{"compound": "pristine Mo(110) compared to a-SiO2 with a surface OH density of 4.1 per nm²", "system": "initial uptake of MoOCl4 after the inhibitor pyridine (100 Pa; a full layer wherever it stays), precursor partial pressure 10 Pa", "method": "transition-state theory on rev-vdW-DF2//r2SCAN+rVV10 (no better than guessing on published processes)", "remark": "this method missed its lab check on sticking probabilities; first steps on ideal surfaces, not a film's selectivity; one patch of a glass that a learned potential made; the limits are for a further step that takes 1 s or no time; the slab has a lower form; this approach missed its lab check on selectivity; uptake on Mo(110) may be too high", "lower limit of log10 of the uptake-rate ratio Mo(110)/SiO2 at 550 °C": -2.4, "upper bound of log_10(r_Mo(110)/r_SiO2), r = uptake rate, at 550 °C": 3.2}